Simulation summary

| Crystal | Symmetry | Case | Method | Remark | Result |
|---|---|---|---|---|---|
| F3 O1 W1 | Cmcm, #63 | - | r²SCAN+rVV10 | - | DOS near E<sub>F</sub> (about ±0.2 eV) 0.762 states/eV per atom |
| Au1 Pt2 | - | film with its surfaces parallel to the (0001) planes, about 14 Å thick ({111} on the underlying cubic axes), with Ir for the outermost Pt | DFT (PBEsol) | - | DOS near E<sub>F</sub> (about ±0.2 eV) 1.661 states/eV per atom |
| Ni1 Sb2 U1 | P4/nmm, #129 | - | vdW-DF2 | - | DOS near E<sub>F</sub> (about ±0.2 eV) 1.049 states/eV per atom; spin polarisation in the vicinity of the Fermi level 57.74 %; maximum site-projected spin moment 1.840 μ_B |
| Ge1 Ni1 Zr1 | P6<sub>3</sub>mc, #186 | - | HSE06 hybrid DFT | - | DOS near E<sub>F</sub> (about ±0.2 eV) 0.207 states/eV per atom |
| Cr2 Rh5 | - | film with its surfaces parallel to the (001) planes, about 10 Å thick ({11-23} on the underlying hexagonal axes), with Au for the outermost Rh | rev-vdW-DF2 | doubtful | DOS near E<sub>F</sub> (about ±0.2 eV) 1.180 states/eV per atom; spin polarisation in the vicinity of the Fermi level 5.13 %; maximum site-projected spin moment 2.710 μ_B |
| Sc2ZnGa | Fm-3m | (110) surface, 7.0 Å film | N12 | - | DOS near E<sub>F</sub> (about ±0.2 eV) 0.947 states/eV per atom |
| GdPdIn | P-62m | - | r2SCAN meta-GGA | - | DOS near E<sub>F</sub> (about ±0.2 eV) 0.579 states/eV per atom; spin polarisation in the vicinity of the Fermi level -4.19 %; maximum site-projected spin moment 7.192 μ_B |
| Cu1 Ru2 Ti3 | P4/mmm, #123 | (101) face, 8.7 Å film | HSEsol | - | DOS near E<sub>F</sub> (about ±0.2 eV) 0.570 states/eV per atom |